Computed values

Within r2SCAN+rVV10, the reaction Si-O + HF → Si-F + H-O of one molecule with one Si-O bond in low-density non-crystalline SiO$_2$ (at one 1.63 Å bond picked for a low product, with the attacked Si bonded to 4 O, and the leaving O to 2 Si at an angle of 160° to the bond, in the product) (remark: the glass is a bond-switching model) is found to have a distance between the attacked Si and the leaving O of 3.28 angstrom, an interatomic distance from the attacked Si center to the F of the reacting molecule of 1.57 angstrom, an internuclear distance r from the transferred H to the F of the attacking molecule of 2.69 angstrom and a distance between the leaving O and the transferred H of 0.97 angstrom.